Calculated properties

- CdSiN2 (space group Pna21, #33), (010)-oriented surface, t_film = 10.0 Å: HISS E_vac − E_VBM 6.60 eV
- LaYPS (space group R3m, #160), (11-20)-oriented surface, t_film = 6.1 Å: HSE06 hybrid DFT theoretical energy band gap 0.00 eV
- CrCo4 (space group I4/m), (110) surface, 3.9 Å film: DFT (PBEsol) (remark: doubtful) magnetic moment per atom 0.99 Bohr magnetons per atom
- NdZnAsO (space group P4/nmm, #129), (100)-oriented surface, t_film = 4.0 Å: r2SCAN meta-GGA (remark: doubtful: the cells may be in different spin or electronic states, so their differences needn't come from the stated change) magnetic moment per atom 0.75 Bohr magnetons per atom
- Sc3RhAl3Sn2 (space group P-62m, #189), (10-10)-oriented surface, t_film = 18.0 Å: HISS theoretical energy band gap 0.00 eV
- RuPtZnAl (space group F-43m, #216), neutral aluminum-on-ruthenium antisite defect, vs. pure elements, 32 atoms/cell: r2SCAN meta-GGA formation energy 0.48 eV
- Y2SnTe4 (space group C2/m, #12), (001)-oriented surface, t_film = 20.3 Å: r2SCAN meta-GGA theoretical minimum direct energy gap 0.869 eV
- ZrGa2Al3 (space group C2/c, #15), (001)-oriented surface, t_film = 7.8 Å: DFT-LDA density of states within about 0.2 eV of the Fermi energy 0.338 states/eV per atom
- Ta2As3P (space group C2/m, #12), antimony replacing arsenic (8-fold site), substituted fraction x = 1/18: r2SCAN+SOC density of states within about 0.4 eV of the Fermi energy 0.126 states/eV per atom
- CdPo (space group F-43m, #216), (110)-oriented surface, t_film = 7.1 Å: HSE06 hybrid DFT E_vac − E_VBM 5.28 eV
- VFe2Pt3, (110) film, about 8 Å thick ({110} on the underlying tetragonal axes), with Os for the outermost Fe: r2SCAN meta-GGA (remark: doubtful) density of states within about 0.2 eV of the Fermi energy 0.778 states/eV per atom, spin polarization ratio near the Fermi energy -0.72 %, largest atomic spin magnetic moment 3.273 μ_B
- Zr2AuC (space group P21/m), neutral Au vacancy, 32-atom cell, from the pure elements: HSE06 hybrid DFT (remark: doubtful: it includes the strain energy of another functional's geometry) formation energy 2.07 eV
- NbW3CN3 (space group Cm, #8), bismuth replacing tungsten (next to 1 C and 5 N), substituted fraction x = 1/9: r2SCAN meta-GGA density of states within about 0.4 eV of the Fermi energy 0.313 states/eV per atom
- Ga2Al3As3Sb2 (space group Imm2, #44): r2SCAN meta-GGA cell parameter a 4.155 angstrom, lattice constant b 4.159 angstrom, lattice parameter c 29.29 angstrom
- Ti3Cu4In (space group P4/mmm, #123), zinc replacing indium, substituted fraction x = 1/4: r2SCAN meta-GGA cell parameter a 4.205 angstrom, lattice parameter c 6.550 angstrom, mean distance between the dopant and its 14 nearest neighbours 2.767 angstrom, relative change in volume per atom -1.522 %
- Co2HfSi2 (space group I4/mmm, #139), bismuth replacing silicon, substituted fraction x = 1/10: r2SCAN+SOC density of states within about 0.4 eV of the Fermi energy 0.547 states/eV per atom
- RbAuCdS2 (space group Pcca, #54), (001)-oriented surface, t_film = 3.5 Å: r2SCAN meta-GGA electron affinity (EA) 3.04 eV
- HfMo2Ga2, (100) film, about 10 Å thick (on the ordered crystal's own axes): r2SCAN meta-GGA theoretical energy band gap 0.00 eV
- VCuAl (space group P4/nmm, #129), tantalum replacing vanadium, substituted fraction x = 1/8: r2SCAN meta-GGA substitution energy 0.61 eV
- Co2AuTe4 (space group I41/amd, #141), selenium replacing tellurium, substituted fraction x = 1/16: r2SCAN meta-GGA substitution energy -0.07 eV
- K2SrCd2O4 (space group C2/m, #12), rubidium replacing potassium, substituted fraction x = 1/6: r2SCAN meta-GGA substitution energy 0.16 eV
- FeAuZn (space group P4/nmm, #129), (101)-oriented surface, t_film = 11.3 Å: HSE12s theoretical energy band gap 0.00 eV
- CeCoGe3 (space group I4mm, #107), (100)-oriented surface, t_film = 10.6 Å: HSE06 hybrid DFT electron work function 4.10 eV
- LaAg5 (space group F-43m): WC density of states within about 0.4 eV of the Fermi energy 0.495 states/eV per atom